With PBEsol, we obtain for trigonal RuCu4Al3 (space group P3m1, #156) a bulk resistivity at room temperature of 32.4 uOhm cm.